Computed values

Q: What does LDA (VWN) give for Cd2SSe in P3m1?
A: The computed band gap is 0.40 eV.

Task: estimate the DFT (PBE) result for tetragonal HgCdTe₂ in P-4m2.
Answer: volume 36.3 Å³/atom

Q: What does revPBE give for orthorhombic TaSi in Cmmm?
A: The density of states within about 0.2 eV of the Fermi level is 0.414 states/eV per atom and the mean Fermi velocity is 8.220 10⁵ m/s.

Task: estimate the DFT (PBE) result for rhombohedral CdMgS₂ in R3m (under biaxial strain of +1.5% in the (0001) plane).
Answer: strain normal to the (0001) plane -1.181 %

Task: estimate the DFT (PBE) result for orthorhombic ZrSbS₂ in Pmm2.
Answer: lowest optical phonon at the zone centre (negative if imaginary) -57.01 cm⁻¹

Task: estimate the MACE-MPA-0 (machine-learned potential) result for MgZn5O6 in Cm (+1.6% biaxial strain in the (001) plane).
Answer: volume 12.6 Å³/atom

Q: What does PET-OMat-S (machine-learned potential) give for Hg2STe in P-4m2 (on the lattice of Cd2STe)?
A: The shear modulus (Hill average) is 10.08 GPa, the Young's modulus (Hill average) is 28.14 GPa, the elastic constant C11 is 69.13 GPa, the elastic constant C12 is 26.46 GPa, the elastic constant C13 is 40.60 GPa and the elastic constant C33 is 53.27 GPa.

Task: estimate the DFT (PBEsol) result for cubic Zr₄CN₃ in Pm-3m ((001) plane strained biaxially by -4.5%, remaining dimensions unchanged).
Answer: mean distance to the nearest neighbour 2.189 Å, shortest distance from N to its first shell of neighbours 2.189 Å and longest distance from N to its first shell of neighbours 2.292 Å

Q: What does DFT (PBEsol) give for hexagonal InSn in P6₃/mmc?
A: The lattice constant a is 4.398 Å, the lattice constant c is 6.722 Å, the density is 6.887 g/cm³, the mean distance to the nearest neighbour is 3.045 Å, the shortest distance from Sn to its first shell of neighbours is 3.045 Å and the longest distance from Sn to its first shell of neighbours is 3.045 Å.

Q: What does PBE+U give for cubic Ca₂NiVO₆ in Fm-3m?
A: The energy of formation is -2.41 eV/atom.

Q: What does DFT (PBEsol) give for orthorhombic Mg₃Zn₅Te₈ in Pmm2 (ordered, space group Pmm2, 58% unlike pairs)?
A: The computed smallest direct gap is 1.525 eV.

Q: What does DFT (PBEsol) give for tetragonal ZrVCN in P4/mmm (remark: doubtful)?
A: The elastic constant C13 is 114.6 GPa, the elastic constant C33 is 675.2 GPa, the elastic constant C44 is 163.6 GPa, the Poisson's ratio (Hill average) is 0.231, the longitudinal speed of sound in a polycrystal is 8.732 km/s and the transverse speed of sound in a polycrystal is 5.165 km/s.